AgZn2AlTe4 (I-42m)
functional: HSE06 with spin-orbit coupling where it matters, at 300 K
hole density-of-states effective mass (HSE06): 0.53 m_e

rhombohedral Ca<sub>2</sub>BiI (R-3m)
functional: HSE06 with spin-orbit coupling where it matters, at 300 K
hole density-of-states effective mass (HSE06): 0.41 m_e

MgBeTe2 (Pna21), carriers: holes
functional: HSE06 with spin-orbit coupling where it matters, at 300 K
hole density-of-states effective mass (HSE06): 0.60 m_e

monoclinic Ag<sub>2</sub>BeSiSe<sub>2</sub>S<sub>2</sub> (Pc), carriers: holes
functional: HSE06 with spin-orbit coupling where it matters, at 300 K
hole density-of-states effective mass (HSE06): 0.86 m_e